Simulation summary

## Te-substituted Pca2₁ ZrO2, 12.5% of cation sites, no applied stress, random alloy modelled by one Zr28Te4O64 SQS, single-domain, axis convention: 1 the longest axis, 3 parallel to P on the fluorite-referenced branch
HSE06 results
remark: not checked against measurements
elastic constant C44: 88 GPa
elastic constant C55: 82 GPa
elastic constant C66: 103 GPa

## polar orthorhombic (Pca21) Hf0.5Zr0.5O2 with Y on 12.5% of the cation sites and compensating vacancies on 3.12% of the O sites, (001) film at 0% biaxial strain, one quasi-random Hf14Zr14Y4O62 cell, single domain, axis 1 the long one and 3 along the polarization as counted from fluorite
PBEsol results
remark: not checked against measurements
elastic constant C44: 70 GPa
elastic constant C55: 58 GPa
elastic constant C66: 95 GPa

## polar o-HfO2 with 3.12% of the cations replaced by Ba and 1.56% of the O sites left vacant as compensation, (111)-oriented film, ε = +3% (biaxial), one Hf31BaO63 special quasirandom structure, monodomain, x1 along the long cell axis, x3 along P referenced to fluorite
PBEsol results
remark: not checked against measurements
elastic constant C44: 71 GPa
elastic constant C55: 38 GPa
elastic constant C66: 85 GPa

## Al/W co-substituted Pca2₁ Hf0.5Zr0.5O2 (Al on 6.25% of cation sites, W on 3.12% of cation sites), no applied stress, random alloy modelled by one Zr15Hf14Al2WO64 SQS, single-domain, axis convention: 1 the longest axis, 3 parallel to P on the fluorite-referenced branch
PBEsol results
remark: not checked against measurements
elastic constant C44: 80 GPa
elastic constant C55: 73 GPa
elastic constant C66: 111 GPa

## charge-compensated Al/Ge co-doped polar orthorhombic ZrO2 (Pca2_1) with Al on 6.25% and Ge on 3.12% of cation sites and vacancies on 1.56% of O sites, no applied stress, random alloy modelled by one Zr29Al2GeO63 SQS, single-domain, axis convention: 1 the longest axis, 3 parallel to P on the fluorite-referenced branch
r²SCAN+rVV10 results
remark: not checked against measurements; the polar phase is strongly distorted
elastic constant C44: 69 GPa
elastic constant C55: 41 GPa
elastic constant C66: 79 GPa

## polar orthorhombic (Pca21) ZrO2 with Y on 12.5% of the cation sites and compensating vacancies on 3.12% of the O sites, with the dopants clustered on neighbouring sites, stress-free, Zr28Y4O62 cell, single domain, axis 1 the long one and 3 along the polarization as counted from fluorite
LDA results
remark: not checked against measurements; the polar phase is strongly distorted
elastic constant C44: 67 GPa
elastic constant C55: 65 GPa
elastic constant C66: 91 GPa

## polar orthorhombic (Pca21) Hf0.5Zr0.5O2 with Se on 3.12% of the anion sites, no applied stress, random alloy modelled by one Hf16Zr16O62Se2 SQS, single-domain, axis convention: 1 the longest axis, 3 parallel to P on the fluorite-referenced branch
PBEsol results
remark: not checked against measurements
elastic constant C44: 52 GPa
elastic constant C55: 84 GPa
elastic constant C66: 120 GPa

## Ce-substituted Pca2₁ Hf0.5Zr0.5O2, 6.25% of cation sites, (001)-oriented film, ε = +2% (biaxial), one Hf15Zr15Ce2O64 special quasirandom structure, monodomain, x1 along the long cell axis, x3 along P referenced to fluorite
PBEsol results
remark: not checked against measurements
elastic constant C44: 79 GPa
elastic constant C55: 64 GPa
elastic constant C66: 97 GPa